Relaxed structures from a DFT study of the Ga vacancy at the perfect basal screw dislocation in GaN (P63mc)

They can include metastable forms and reference structures, such as a clean host or a free molecule. Learned potentials proposed many of the starting structures, and made any amorphous part.

The defect in the dipole's cell (Ga287N288, charge +1), relaxed in r2SCAN:
575
Lattice="16.6421 -15.5336 1.5917 16.5744 15.5336 -1.592 0 0 12.7345" pbc="T T T"
N 23.256 7.493 -0.757
Ga 10.364 8.086 -0.612
N 12.205 7.457 -0.463
Ga 21.424 8.108 -0.526
N 21.43 10.053 -0.512
Ga 12.205 10.679 -0.491
N 21.441 4.876 -0.365
Ga 12.217 5.505 -0.396
N 17.735 7.458 -0.395
Ga 15.895 8.096 -0.388
N 15.897 10.045 -0.409
Ga 17.737 10.682 -0.406
N 15.903 4.865 -0.277
Ga 17.735 5.51 -0.272
N 17.73 12.631 -0.347
Ga 15.892 13.269 -0.33
N 12.194 2.268 -0.148
Ga 15.875 2.916 -0.072
N 17.706 2.272 -0.001
N 26.109 2.284 -0.035
Ga 21.349 2.934 0.014
Ga 29.73 2.923 0.015
N 22.993 2.095 0.085
Ga 24.433 3.133 0.105
N 15.912 -0.317 0.189
Ga 12.228 0.322 0.203
Ga 17.74 0.321 0.21
N 3.865 2.27 0.184
Ga 15.919 -2.266 0.331
N 12.242 -2.905 0.39
N 17.759 -2.905 0.38
N 21.41 -0.362 0.369
N 10.418 -0.319 0.381
Ga 10.406 -2.262 0.518
Ga 21.436 -2.292 0.516
Ga 26.107 5.569 0.455
N 10.409 -5.477 0.604
Ga 23.226 0.316 0.615
Ga 7.61 2.902 0.557
N 7.616 4.852 0.614
Ga 23.307 -4.855 0.715
N 23.291 -2.894 0.741
N 24.288 4.91 0.782
Ga 24.211 8.105 0.806
Ga 6.7 -4.85 0.898
N 6.688 -2.896 0.938
N 27.008 -5.492 0.955
Ga 27.003 -2.258 1.05
Ga 9.443 5.49 0.976
N 9.431 7.445 0.964
Ga 4.853 -2.275 1.15
N 20.497 7.454 1.087
Ga 13.133 8.093 1.133
N 13.133 10.045 1.105
Ga 20.503 10.68 1.099
N 28.838 -2.899 1.177
N 26.996 -0.297 1.153
N 13.146 4.864 1.221
Ga 20.506 5.506 1.232
N 14.973 7.458 1.205
Ga 18.66 8.094 1.186
N 18.663 10.043 1.176
Ga 14.974 10.679 1.183
N 14.968 12.63 1.25
Ga 6.643 0.346 1.294
Ga 28.836 0.325 1.329
N 9.387 2.251 1.258
N 18.67 4.862 1.325
Ga 14.979 5.507 1.298
Ga 18.658 13.266 1.25
N 4.836 -0.324 1.363
N 32.527 -0.314 1.395
Ga 1.147 0.327 1.437
Ga 13.122 2.916 1.433
N 14.952 2.273 1.526
N 14.991 -13.259 1.622
N 28.835 2.273 1.603
Ga 18.629 2.913 1.581
Ga 27.04 2.957 1.629
Ga 18.69 -12.614 1.709
N 20.443 2.261 1.663
Ga 15.027 -10.027 1.844
N 13.162 -0.317 1.81
N 18.658 -0.327 1.832
Ga 14.985 0.324 1.762
Ga 4.8 2.923 1.816
N 13.192 -10.667 1.859
N 18.708 -10.663 1.877
N 15.002 -2.904 1.933
Ga 20.487 0.313 1.912
Ga 20.541 -10.022 1.987
N 15.015 -8.077 1.955
Ga 13.179 -7.432 1.995
Ga 18.697 -7.443 2.003
N 13.172 -5.487 2.044
N 18.692 -5.494 2.019
Ga 15.009 -4.852 1.988
Ga 13.163 -2.263 1.96
Ga 18.677 -2.275 1.973
Ga 9.437 0.32 1.963
N 6.589 2.237 2.014
N 27.032 4.884 1.998
N 20.537 -8.073 2.106
N 9.487 -8.037 2.14
Ga 20.531 -4.87 2.116
N 9.461 -2.896 2.147
N 20.512 -2.926 2.1
Ga 9.475 -4.842 2.212
Ga 6.666 5.487 2.196
Ga 24.236 -7.451 2.325
N 24.239 -5.492 2.32
Ga 24.224 -2.24 2.347
N 24.217 -0.27 2.29
Ga 23.285 5.492 2.432
N 23.279 7.437 2.412
N 7.639 -5.481 2.469
Ga 26.075 -4.85 2.531
Ga 7.635 -2.258 2.522
N 26.059 -2.89 2.61
N 10.387 4.854 2.608
Ga 10.364 8.084 2.567
N 3.92 -2.904 2.744
N 7.678 -0.316 2.741
Ga 26.04 0.33 2.746
N 12.204 7.456 2.718
Ga 21.439 8.084 2.651
N 21.438 10.033 2.671
Ga 12.206 10.675 2.69
Ga 29.773 -2.267 2.788
Ga 10.37 2.91 2.848
N 21.474 4.836 2.814
Ga 12.216 5.505 2.785
N 17.738 7.455 2.788
Ga 15.898 8.093 2.794
N 15.901 10.043 2.773
Ga 17.742 10.677 2.777
N 17.736 12.627 2.836
N 29.769 -0.313 2.91
N 15.906 4.865 2.906
Ga 17.742 5.507 2.905
Ga 15.899 13.264 2.853
N 2.077 -0.318 3.003
Ga 3.903 0.335 3
Ga 31.608 0.322 3.002
N 12.191 2.267 3.03
Ga 15.867 2.916 3.106
Ga 15.927 -12.617 3.238
N 17.692 2.268 3.175
N 26.115 2.283 3.202
Ga 21.381 2.89 3.24
Ga 29.767 2.922 3.219
N 17.757 -13.261 3.268
N 15.946 -10.669 3.424
N 15.906 -0.319 3.376
Ga 12.227 0.321 3.385
Ga 17.733 0.319 3.394
N 3.865 2.27 3.362
Ga 12.29 -10.01 3.479
Ga 17.781 -10.027 3.471
Ga 15.917 -2.268 3.515
N 21.47 -10.658 3.579
N 12.257 -8.065 3.593
N 17.773 -8.078 3.584
Ga 15.936 -7.439 3.551
N 15.93 -5.491 3.581
Ga 17.767 -4.858 3.602
Ga 12.25 -4.847 3.643
N 12.242 -2.905 3.573
N 17.756 -2.908 3.567
N 21.405 -0.362 3.556
N 10.417 -0.321 3.565
Ga 26.136 5.568 3.646
Ga 10.425 -7.408 3.721
Ga 21.468 -7.445 3.716
N 21.47 -5.489 3.724
Ga 10.405 -2.264 3.704
Ga 21.433 -2.292 3.696
Ga 7.609 2.902 3.74
Ga 24.469 3.067 3.652
N 10.411 -5.471 3.79
N 7.615 4.853 3.797
N 23.304 -8.091 3.892
Ga 23.307 -4.852 3.894
N 23.292 -2.888 3.924
Ga 23.218 0.301 3.85
N 22.97 2.155 3.942
N 24.318 4.919 3.98
Ga 24.213 8.062 4
N 27.008 -5.494 4.132
Ga 6.703 -4.853 4.088
N 6.688 -2.9 4.125
N 9.431 7.444 4.146
Ga 27.01 -2.262 4.23
Ga 9.443 5.489 4.159
Ga 4.853 -2.276 4.336
N 27.007 -0.303 4.334
N 20.511 7.433 4.268
Ga 13.132 8.091 4.315
N 13.136 10.041 4.287
Ga 20.51 10.667 4.281
N 28.843 -2.906 4.358
N 9.387 2.252 4.442
N 13.141 4.864 4.401
Ga 20.524 5.488 4.403
N 14.971 7.457 4.386
Ga 18.669 8.086 4.368
N 18.669 10.035 4.36
Ga 14.977 10.675 4.365
N 14.976 12.624 4.431
Ga 18.661 13.261 4.435
N 4.835 -0.325 4.546
Ga 6.642 0.346 4.478
Ga 28.849 0.319 4.512
N 18.677 4.863 4.508
Ga 14.974 5.508 4.476
N 32.54 -0.32 4.575
Ga 1.157 0.324 4.619
Ga 13.112 2.916 4.613
N 14.937 2.272 4.702
N 15.016 -13.263 4.814
N 28.855 2.269 4.8
Ga 18.579 2.916 4.758
Ga 18.691 -12.613 4.882
Ga 14.977 0.323 4.944
N 20.38 2.255 4.861
Ga 27.055 2.95 4.876
Ga 15.035 -10.024 5.03
N 13.156 -0.318 4.995
N 18.655 -0.33 5.023
Ga 4.797 2.923 4.999
N 13.2 -10.667 5.05
N 18.707 -10.663 5.056
N 15.017 -8.076 5.14
N 14.999 -2.906 5.117
Ga 13.161 -2.265 5.144
Ga 9.436 0.321 5.146
Ga 20.478 0.319 5.087
Ga 20.541 -10.023 5.168
Ga 13.182 -7.43 5.183
Ga 18.697 -7.441 5.185
N 13.172 -5.487 5.229
N 18.694 -5.491 5.203
Ga 15.009 -4.853 5.172
Ga 18.67 -2.277 5.158
N 6.587 2.237 5.197
N 27.042 4.877 5.196
N 20.536 -8.073 5.289
N 9.498 -8.042 5.326
Ga 20.532 -4.865 5.302
N 9.458 -2.905 5.333
N 20.515 -2.911 5.292
Ga 9.47 -4.854 5.401
Ga 6.665 5.486 5.379
Ga 24.236 -7.453 5.506
N 24.24 -5.492 5.501
Ga 24.248 -2.281 5.526
N 24.259 -0.292 5.497
N 23.29 7.368 5.614
N 7.635 -5.514 5.654
Ga 26.082 -4.865 5.714
Ga 7.635 -2.259 5.707
Ga 23.333 5.395 5.683
N 26.074 -2.909 5.792
N 10.387 4.854 5.792
Ga 10.366 8.077 5.751
Ga 21.454 8.061 5.835
N 3.923 -2.914 5.928
N 7.677 -0.316 5.924
Ga 26.088 0.33 5.939
N 12.207 7.454 5.902
N 21.445 10.015 5.853
Ga 12.213 10.668 5.874
Ga 29.782 -2.278 5.968
Ga 10.368 2.91 6.033
N 21.481 4.819 6.019
Ga 12.216 5.503 5.969
N 17.734 7.458 5.966
Ga 15.894 8.094 5.976
N 15.899 10.042 5.958
Ga 17.741 10.675 5.958
N 17.735 12.625 6.019
Ga 15.898 13.261 6.039
N 29.793 -0.327 6.084
N 15.895 4.868 6.084
Ga 17.729 5.515 6.079
N 2.078 -0.322 6.19
Ga 3.904 0.334 6.186
Ga 31.627 0.316 6.181
N 12.19 2.267 6.216
N 17.646 2.266 6.347
Ga 15.835 2.919 6.285
N 17.78 -13.264 6.449
Ga 15.962 -12.616 6.416
N 26.118 2.26 6.417
Ga 21.266 2.931 6.409
Ga 29.838 2.922 6.381
N 3.868 2.269 6.549
N 15.956 -10.667 6.607
N 15.897 -0.322 6.559
Ga 12.224 0.321 6.57
Ga 17.718 0.321 6.574
Ga 12.3 -10.01 6.674
Ga 17.789 -10.024 6.654
Ga 15.94 -7.438 6.735
Ga 15.912 -2.269 6.7
N 10.415 -0.322 6.748
N 21.468 -10.659 6.762
N 12.259 -8.067 6.781
N 17.777 -8.075 6.767
N 15.931 -5.49 6.765
Ga 12.248 -4.85 6.828
Ga 17.768 -4.857 6.787
N 12.24 -2.908 6.757
N 17.754 -2.908 6.752
N 21.453 -0.307 6.752
Ga 10.422 -7.423 6.918
Ga 21.466 -7.446 6.9
N 21.468 -5.488 6.909
Ga 10.404 -2.266 6.887
Ga 21.439 -2.293 6.883
Ga 7.608 2.902 6.925
Ga 26.126 5.523 6.853
N 10.409 -5.483 6.979
N 7.615 4.853 6.981
N 23.303 -8.091 7.075
Ga 23.306 -4.863 7.077
N 23.295 -2.893 7.107
Ga 23.315 0.086 7.083
Ga 24.205 8.064 7.184
N 27.014 -5.503 7.315
Ga 6.704 -4.859 7.269
N 6.689 -2.905 7.307
N 24.303 4.783 7.274
Ga 9.443 5.489 7.344
N 9.432 7.443 7.332
Ga 27.023 -2.283 7.413
N 20.496 7.446 7.443
N 28.857 -2.915 7.542
Ga 4.854 -2.278 7.518
N 27.046 -0.337 7.51
Ga 13.132 8.09 7.502
Ga 18.656 8.093 7.548
N 13.134 10.041 7.476
N 18.664 10.04 7.543
Ga 20.508 10.667 7.459
N 9.387 2.252 7.627
N 13.142 4.863 7.587
Ga 20.489 5.518 7.594
N 14.972 7.458 7.571
Ga 14.976 10.675 7.55
N 14.974 12.624 7.619
Ga 18.66 13.261 7.619
N 4.836 -0.327 7.731
Ga 6.642 0.346 7.662
Ga 28.886 0.283 7.69
Ga 24.827 2.973 7.681
N 18.65 4.871 7.68
Ga 14.973 5.509 7.662
N 32.538 -0.322 7.767
Ga 1.156 0.322 7.806
N 23.043 2.077 7.797
Ga 13.111 2.916 7.803
N 14.937 2.273 7.897
Ga 18.527 2.928 7.916
N 15.065 -13.27 7.988
N 29 2.229 7.965
N 20.319 2.267 7.977
Ga 27.281 2.927 8.018
Ga 18.693 -12.615 8.071
Ga 14.976 0.324 8.13
N 13.217 -10.669 8.236
N 18.708 -10.664 8.241
Ga 15.048 -10.022 8.216
N 13.155 -0.319 8.179
N 18.653 -0.328 8.197
Ga 4.798 2.922 8.185
N 15.022 -8.075 8.324
N 14.998 -2.905 8.302
Ga 13.159 -2.266 8.329
Ga 18.668 -2.277 8.342
Ga 9.436 0.321 8.33
Ga 20.46 0.326 8.279
Ga 20.542 -10.024 8.353
Ga 13.187 -7.428 8.368
Ga 18.699 -7.439 8.37
N 13.174 -5.486 8.412
N 18.696 -5.487 8.387
Ga 15.01 -4.851 8.356
N 6.587 2.236 8.382
N 27.073 4.855 8.383
N 9.483 -8.079 8.514
N 20.536 -8.075 8.472
Ga 20.534 -4.86 8.487
N 9.459 -2.905 8.517
N 20.519 -2.898 8.473
Ga 9.471 -4.853 8.585
Ga 6.666 5.486 8.564
Ga 24.237 -7.455 8.691
N 24.242 -5.494 8.687
Ga 24.264 -2.339 8.736
N 24.296 -0.397 8.686
N 7.637 -5.513 8.833
N 23.258 7.422 8.783
Ga 26.092 -4.881 8.902
Ga 7.636 -2.259 8.889
Ga 23.28 5.449 8.912
Ga 10.366 8.076 8.94
N 26.094 -2.931 8.978
N 10.388 4.853 8.977
Ga 21.434 8.084 9.018
N 21.435 10.034 9.037
N 3.922 -2.914 9.107
N 7.678 -0.317 9.107
Ga 26.094 0.338 9.074
N 22.83 2.034 9.054
N 12.207 7.453 9.088
N 15.897 10.044 9.143
Ga 12.206 10.674 9.062
Ga 17.737 10.679 9.143
Ga 29.779 -2.28 9.162
Ga 10.369 2.909 9.219
N 21.407 4.87 9.189
Ga 12.218 5.503 9.155
N 17.733 7.46 9.152
Ga 15.892 8.096 9.162
N 17.732 12.628 9.204
Ga 15.895 13.264 9.225
N 29.785 -0.331 9.29
N 26 2.288 9.303
N 15.896 4.867 9.27
Ga 17.728 5.516 9.271
N 2.078 -0.322 9.377
Ga 3.903 0.334 9.37
Ga 31.618 0.315 9.374
N 12.191 2.268 9.404
N 17.673 2.273 9.545
Ga 15.849 2.919 9.479
Ga 21.171 2.992 9.542
N 17.779 -13.266 9.64
Ga 15.959 -12.62 9.615
Ga 29.822 2.923 9.614
N 15.904 -0.318 9.742
N 3.867 2.269 9.734
N 15.959 -10.67 9.796
Ga 17.791 -10.025 9.84
Ga 12.225 0.322 9.755
Ga 17.727 0.324 9.763
N 21.469 -10.659 9.947
Ga 12.31 -9.999 9.861
Ga 15.942 -7.436 9.921
N 15.933 -5.488 9.949
N 12.24 -2.909 9.942
N 17.755 -2.905 9.936
Ga 15.915 -2.267 9.883
N 10.416 -0.321 9.931
N 21.461 -0.298 9.918
N 12.262 -8.061 9.961
N 17.778 -8.076 9.951
Ga 12.247 -4.853 10.011
Ga 17.769 -4.855 9.973
Ga 26.01 5.504 10.041
Ga 21.466 -7.45 10.082
Ga 10.416 -7.434 10.102
N 21.467 -5.496 10.088
Ga 10.405 -2.264 10.07
Ga 21.453 -2.281 10.069
Ga 7.608 2.902 10.109
N 10.41 -5.488 10.158
Ga 23.316 0.236 10.2
N 7.615 4.852 10.165
N 23.304 -8.091 10.26
Ga 23.304 -4.874 10.269
N 23.29 -2.915 10.298
Ga 6.7 -4.856 10.449
N 24.227 4.888 10.437
Ga 24.203 8.082 10.352
N 27.013 -5.505 10.508
N 6.688 -2.901 10.488
Ga 9.444 5.488 10.529
N 9.432 7.442 10.518
Ga 27.009 -2.256 10.597
N 20.492 7.465 10.635
Ga 20.502 10.679 10.644
N 28.84 -2.906 10.73
Ga 4.853 -2.277 10.699
N 27.004 -0.288 10.691
Ga 13.132 8.092 10.686
Ga 18.653 8.1 10.735
N 13.132 10.044 10.659
N 18.66 10.046 10.728
Ga 14.972 10.68 10.735
Ga 6.642 0.346 10.846
N 9.387 2.252 10.811
N 13.145 4.863 10.772
Ga 14.977 5.508 10.85
Ga 20.481 5.532 10.801
N 14.972 7.458 10.757
N 14.963 12.631 10.802
Ga 18.657 13.265 10.802
N 4.836 -0.326 10.914
Ga 28.839 0.332 10.871
N 18.653 4.868 10.871
N 32.535 -0.321 10.955
Ga 1.151 0.323 10.992
Ga 13.119 2.916 10.989
N 14.948 2.274 11.085
N 28.78 2.285 11.112
Ga 18.589 2.921 11.12
Ga 26.923 2.952 11.064
N 15.052 -13.271 11.194
N 20.417 2.278 11.167
Ga 18.692 -12.615 11.26
Ga 14.981 0.324 11.315
N 13.22 -10.667 11.422
N 18.708 -10.664 11.428
Ga 15.048 -10.02 11.403
N 13.159 -0.317 11.362
N 18.673 -0.317 11.374
Ga 4.797 2.923 11.369
Ga 20.542 -10.025 11.538
N 15.021 -8.074 11.508
Ga 15.01 -4.851 11.54
N 15 -2.904 11.485
Ga 13.161 -2.265 11.511
Ga 18.679 -2.269 11.522
Ga 9.437 0.321 11.514
Ga 20.502 0.33 11.474
N 27.019 4.867 11.546
Ga 13.185 -7.43 11.554
Ga 18.699 -7.441 11.555
N 13.174 -5.486 11.597
N 18.695 -5.491 11.57
N 20.518 -2.911 11.642
N 6.587 2.237 11.566
N 9.476 -8.066 11.689
N 20.537 -8.076 11.657
Ga 20.533 -4.864 11.666
N 9.46 -2.899 11.698
Ga 6.665 5.486 11.748
Ga 9.47 -4.848 11.763
N 24.254 -0.323 11.825
Ga 24.238 -7.454 11.878
N 24.243 -5.496 11.874
Ga 24.239 -2.283 11.904
N 7.636 -5.494 12.014
Ga 23.261 5.547 11.971
Ga 26.082 -4.86 12.083
Ga 7.635 -2.258 12.071
N 26.074 -2.902 12.159
N 10.389 4.853 12.161
N 3.919 -2.905 12.291
Ga 29.769 -2.262 12.34
N 7.679 -0.316 12.29
Ga 26.057 0.334 12.288
Ga 10.371 2.909 12.402
N 29.76 -0.306 12.46
N 2.076 -0.319 12.56
Ga 3.902 0.334 12.554
Ga 31.6 0.325 12.552
N 17.774 -13.264 12.828
Ga 15.953 -12.617 12.807
N 15.957 -10.669 12.982
Ga 12.269 -10.02 13.024
Ga 17.789 -10.025 13.026
N 21.469 -10.659 13.132
N 12.251 -8.07 13.141
N 17.777 -8.077 13.134
Ga 15.94 -7.437 13.105
N 15.933 -5.489 13.132
Ga 17.769 -4.855 13.154
Ga 12.247 -4.848 13.193
Ga 10.415 -7.42 13.263
Ga 21.468 -7.446 13.266
N 21.47 -5.491 13.271
N 23.304 -8.092 13.444
